We ran GGA-PBE on Nb3WO8 (C2/m) (+1.5% uniaxial strain along [010]) (remark: doubtful: the average over energy may be far from the value at the Fermi level itself, and can even change the other way) and found that its density of states within about 0.4 eV of the Fermi level is 0.471 states/eV per atom.
When rhombohedral MnCo (R-3m) (uniaxial strain ε = -2% along [11-20]) is calculated with GGA-PBE, the density of states within about 0.4 eV of the Fermi level is 1.611 states/eV per atom, the spin polarisation near the Fermi level is 3.88 %, the largest spin moment on one atom is 0.482 μB, the energy relative to the unstrained cell is 5.214 meV/atom and the uniaxial stress, positive in tension is -7.895 GPa.
We ran rev-vdW-DF2 on orthorhombic MoReS3Se (Pmm2) (uniaxial strain ε = -1.6% along [010]) and found that its density of states within about 0.4 eV of the Fermi level is 0.445 states/eV per atom, its energy relative to the unstrained cell is 0.997 meV/atom and its uniaxial stress, positive in tension is -0.972 GPa.
We ran rev-vdW-DF2 on orthorhombic ordered SnW0.5Mo0.5S4 (Pmm2) and found that its density of states within about 0.4 eV of the Fermi level is 0.378 states/eV per atom.
When HfTaMoC3 (C2/m) is calculated with r²SCAN, the density of states within about 0.4 eV of the Fermi level is 0.369 states/eV per atom.
We ran r2SCAN+rVV10 on Cd3MgCo2O6 (P31m) (remark: not the ground state) and found that its density of states within about 0.4 eV of the Fermi level is 0.352 states/eV per atom, its spin polarisation near the Fermi level is -95.62 % and its largest spin moment on one atom is 2.426 μB.
We ran GGA-PBE on monoclinic In2V2O3S3 (C2) (NM calculation) and found that its density of states within about 0.4 eV of the Fermi level is 0.609 states/eV per atom and its energy relative to the ferromagnetic start is 250.5 meV per V atom.
We ran RPBE on rhombohedral Fe2ScIn3S8 (R-3m) and found that its density of states within about 0.4 eV of the Fermi level is 0.371 states/eV per atom, its spin polarisation near the Fermi level is -98.71 % and its largest spin moment on one atom is 3.195 μB.
We ran vdW-DF-cx on Hf2ZrVTe8 (P-3m1) and found that its density of states within about 0.4 eV of the Fermi level is 0.448 states/eV per atom, its spin polarisation near the Fermi level is 36.47 % and its largest spin moment on one atom is 1.492 μB.
We ran LDA on HfTi6N7 (I4/mmm) (+2% biaxial strain in the (001) plane) and found that its density of states within about 0.4 eV of the Fermi level is 0.414 states/eV per atom, its energy relative to the unstrained cell is 16.00 meV/atom and its mean in-plane stress, positive in tension is 13.29 GPa.
When hexagonal ordered Ta0.5Nb0.5C (P-6m2) (P-6m2 ordering, 33% unlike pairs) is calculated with GGA-PBEsol (remark: doubtful), the density of states within about 0.4 eV of the Fermi level is 0.450 states/eV per atom.
We ran optB86b-vdW on hexagonal La7Pd3 (P6_3mc) and found that its density of states within about 0.4 eV of the Fermi level is 1.253 states/eV per atom.
When cubic FeRu (Fd-3m) is calculated with LDA (remark: not the ground state), the density of states within about 0.4 eV of the Fermi level is 1.407 states/eV per atom and the largest spin moment on one atom is 0.000 μB.
When Hf4S2Se3Te3 (P3m1) (on the lattice of Ti4S2Se3Te3) is calculated with r²SCAN, the density of states within about 0.4 eV of the Fermi level is 0.412 states/eV per atom.
When orthorhombic TaMo3As4 (Cmc2_1) (shear strain of +2.25% between the [001] and [010] directions) is calculated with SCAN, the density of states within about 0.4 eV of the Fermi level is 0.538 states/eV per atom.
We ran GGA-PBEsol on TiTaNb2Ru8 (R3m) and found that its density of states within about 0.4 eV of the Fermi level is 1.156 states/eV per atom.
When Li2FeSe3 (Cm) is calculated with GGA-PBEsol, the density of states within about 0.4 eV of the Fermi level is 0.511 states/eV per atom.
When orthorhombic lithium nitridoferrate(III) (Ibam) (uniaxial strain ε = +1.2% along [010]) is calculated with GGA-PBEsol, the density of states within about 0.4 eV of the Fermi level is 0.368 states/eV per atom, the spin polarisation near the Fermi level is -33.19 %, the largest spin moment on one atom is 0.655 μB, the energy relative to the unstrained cell is 0.692 meV/atom and the uniaxial stress, positive in tension is 2.820 GPa.
We ran r2SCAN+rVV10 on TaNbAl6 (C2/m) (C2/m order with 83% unlike pairs) and found that its density of states within about 0.4 eV of the Fermi level is 0.134 states/eV per atom.
We ran SCAN on monoclinic IrNi7Si8 (Cm) (biaxially strained by +3% in the (001) plane) and found that its density of states within about 0.4 eV of the Fermi level is 0.251 states/eV per atom.
We ran GGA-PBE on monoclinic InB5N4As2 (Cm) (remark: doubtful: the cell's symmetry or starting geometry may have kept it from a lower structure) and found that its density of states within about 0.4 eV of the Fermi level is 0.088 states/eV per atom.
We ran GFN1-xTB (tight binding) on trigonal PbSi5C3Ge3 (P3m1) and found that its density of states within about 0.4 eV of the Fermi level is 0.111 states/eV per atom, its shear modulus (Hill average) is 43.93 GPa, its Young's modulus (Hill average) is 115.6 GPa, its elastic constant C11 is 166.7 GPa, its elastic constant C12 is 68.70 GPa and its elastic constant C13 is 63.37 GPa.
We ran RPBE on monoclinic HfTi5N6 (C2/m) (biaxially strained by +1.6% in the (010) plane) and found that its density of states within about 0.4 eV of the Fermi level is 0.454 states/eV per atom, its energy relative to the unstrained cell is 8.245 meV/atom and its mean in-plane stress, positive in tension is 7.815 GPa.
When trigonal Cu2CoAl (P-3m1) (uniaxial strain ε = -0.75% along [0001]) is calculated with GGA-PBE, the density of states within about 0.4 eV of the Fermi level is 0.691 states/eV per atom, the largest spin moment on one atom is 1.703 μB, the energy relative to the unstrained cell is 0.546 meV/atom and the uniaxial stress, positive in tension is -1.694 GPa.
We ran GGA-PBE on orthorhombic PbSi5C4Ge2 (Pmm2) (remark: doubtful: the average over energy may be far from the value at the Fermi level itself, and can even change the other way) and found that its density of states within about 0.4 eV of the Fermi level is 0.151 states/eV per atom.
When orthorhombic IrRh (Pmm2) is calculated with TPSS, the density of states within about 0.4 eV of the Fermi level is 1.119 states/eV per atom.
We ran GGA-PBEsol on tetragonal NbVO4 (I4_1md) (ε = -4.5% along [001], all other strain components zero) and found that its density of states within about 0.4 eV of the Fermi level is 0.414 states/eV per atom, its spin polarisation near the Fermi level is 38.94 %, its largest spin moment on one atom is 1.063 μB, its energy relative to the unstrained cell is 25.85 meV/atom and its uniaxial stress, positive in tension is -16.44 GPa.
We ran GGA-PBEsol on orthorhombic perovskite lanthanum vanadium trioxide and found that its density of states within about 0.4 eV of the Fermi level is 0.496 states/eV per atom and its spin polarisation near the Fermi level is 86.38 %.
When monoclinic Ta4NbCr3C4 (Pm) is calculated with LDA, the density of states within about 0.4 eV of the Fermi level is 0.569 states/eV per atom.
We ran GGA-PBEsol on TaMo2N3 (P-3m1) (+1.5% biaxial strain in the (10-10) plane) and found that its density of states within about 0.4 eV of the Fermi level is 0.427 states/eV per atom, its energy relative to the unstrained cell is 9.924 meV/atom and its mean in-plane stress, positive in tension is 10.54 GPa.
We ran r²SCAN on orthorhombic NbSn2 (Fddd) (ε = +2.4% along [001], all other strain components zero) and found that its density of states within about 0.4 eV of the Fermi level is 0.493 states/eV per atom.
When trigonal ordered Hf0.75Ti0.25S0.75Se1.25 (P3m1) is calculated with LDA, the density of states within about 0.4 eV of the Fermi level is 0.164 states/eV per atom.